Calculated properties

- a single Cu adatom on one layer of pseudomorphic Ru on Mo(110): transition-state theory on RPBE with r2SCAN+rVV10's prefactor (remark: not checked against measurements; probably depends on the cell's size; the added element's arrangement is assumed; the prefactor is assumed, and may be tenfold off) hopping rate per path in the second easiest direction at 25 °C 86000 s⁻¹, hopping rate per path in the second easiest direction at 100 °C 3e+06 s⁻¹, hopping rate per path in the second easiest direction at 250 °C 1.7e+08 s⁻¹, hopping rate per path in the second easiest direction at 400 °C 1.6e+09 s⁻¹